Simulation summary

DFT-PBEsol gives the (001) surface of Ni2PtF8 in C2/m (12.5 Å film) (remark: not the ground state) a largest local magnetic moment (spin contribution) of 1.639 Bohr magnetons.

B3LYP gives the Se_F defect (3-fold site) in tetragonal F5 H4 K1 in I4_1/a, No. 88 (site fraction 1/20) (remark: doubtful: the result may have an error that comes from the set-up or the analysis) a largest local magnetic moment (spin contribution) of 0.145 Bohr magnetons.

hybrid DFT (HSE06) predicts that the Nb_Si defect in orthorhombic Mg2 O4 Si1 in Cmc2_1, No. 36 (site fraction 1/6) (remark: doubtful) has a largest local magnetic moment (spin contribution) of 0.470 Bohr magnetons.

BEEF-vdW gives the (110) facet of monoclinic Cl6 K2 Pu1 in C2/m, No. 12 (11.7 Å slab) a largest local magnetic moment (spin contribution) of 4.330 Bohr magnetons.

optB86b-vdW+U predicts that a sheet of VSe2 has a largest local magnetic moment (spin contribution) of 1.249 Bohr magnetons.

DFT-PBEsol gives the neutral H_i defect in rhombohedral Cr2 Ge1 Se6 V1 in R3, No. 146 (calculated in a cell of 40 atoms) (remark: doubtful: the result may have an error that comes from the set-up or the analysis) a largest local magnetic moment (spin contribution) of 2.804 Bohr magnetons.

DFT-PBEsol predicts that the (100) facet of monoclinic Ca1 F6 Mn1 in C2/m, No. 12 (3.9 Å slab) (remark: doubtful: the result may have an error that comes from the set-up or the analysis) has a largest local magnetic moment (spin contribution) of 2.419 Bohr magnetons.

hybrid DFT (HSE06) predicts that the (001) facet of monoclinic F4 Mg1 Mn1 in C2/c, No. 15 (5.5 Å slab) has a largest local magnetic moment (spin contribution) of 4.435 Bohr magnetons.

LDA+U gives the (11-20) facet of ilmenite-type NiTiO3 (7.5 Å slab) (remark: not the ground state) a largest local magnetic moment (spin contribution) of 1.742 Bohr magnetons.

DFT (r2SCAN) gives monoclinic Gd2 Ge2 O7 in C2/m, No. 12 a largest local magnetic moment (spin contribution) of 6.920 Bohr magnetons.

DFT-PBEsol gives the (100) facet of monoclinic Hf1 O4 V1 in C2/m, No. 12 (18.1 Å slab) a largest local magnetic moment (spin contribution) of 0.751 Bohr magnetons.

rVV10 gives GdSI in Pmmn a largest local magnetic moment (spin contribution) of 6.927 Bohr magnetons.

hybrid DFT (HSE06) predicts that a (110) film of Mg2Sc2MnS6 (about 10 Å thick (on the ordered crystal's own axes), with Te for the outermost S) has a largest local magnetic moment (spin contribution) of 4.445 Bohr magnetons.

AM05 predicts that the (010) facet of orthorhombic Cr1 La1 S3 in Pnma, No. 62 (7.5 Å slab) has a largest local magnetic moment (spin contribution) of 2.981 Bohr magnetons.

hybrid DFT (HSE06) gives the Re_W defect in monoclinic Ca1 O4 W1 in C2/c, No. 15 (site fraction 1/4) (remark: doubtful: the result may have an error that comes from the set-up or the analysis) a largest local magnetic moment (spin contribution) of 0.433 Bohr magnetons.

r2SCAN+rVV10 predicts that monoclinic F8 Fe1 Sb2 in C2/m, No. 12 has a largest local magnetic moment (spin contribution) of 3.579 Bohr magnetons.

hybrid DFT (HSE06) gives orthorhombic Hf1 Mn2 O8 W1 in Cmmm, No. 65 (remark: not the ground state) a largest local magnetic moment (spin contribution) of 3.524 Bohr magnetons.

DFT-PBEsol predicts that rhombohedral Al1 Cr1 F6 in R-3, No. 148 has a largest local magnetic moment (spin contribution) of 2.502 Bohr magnetons.

r2SCAN+rVV10 predicts that the (101) facet of tetragonal Cr2 O6 Re1 in P4_2/mnm, No. 136 (8.0 Å slab) has a largest local magnetic moment (spin contribution) of 2.494 Bohr magnetons.

DFT-PBEsol gives the (11-20) surface of RbMgCrBr6 in P312 (6.6 Å film) a largest local magnetic moment (spin contribution) of 2.768 Bohr magnetons.

GAM predicts that CsInVCl6 in P312 (remark: not the ground state) has a largest local magnetic moment (spin contribution) of 2.670 Bohr magnetons.

hybrid DFT (HSE06) predicts that the Nb_Bi defect in rhombohedral Ba2 Bi1 O6 Ta1 in R-3, No. 148 (site fraction 1/4) (remark: doubtful: two programs disagree under PBEsol) has a largest local magnetic moment (spin contribution) of 1.154 Bohr magnetons.

hybrid DFT (HSE06) gives the neutral Vac_V defect in tetragonal Mo1 O10 Ti1 V2 in P4, No. 75 (calculated in a cell of 28 atoms) (remark: doubtful: differences from other cells or methods may come from unequal k-meshes, smearings or other settings) a largest local magnetic moment (spin contribution) of 0.423 Bohr magnetons.

HISS predicts that the (11-20) facet of rhombohedral Na1 S2 Tb1 in R-3m, No. 166 (4.0 Å slab) has a largest local magnetic moment (spin contribution) of 5.974 Bohr magnetons.